Crystal & System & Functional & Remark & ΔH$_{rxn}$ at 298 K [kJ mol⁻¹] \\
\hline
gas-phase reaction Zn(C2H5)(hfac) → Zn(hfac) + C2H5 & hfac: hexafluoroacetylacetonate & CCSD(T)//PBE0-D3(BJ) & not checked against measurements & 294.2 \\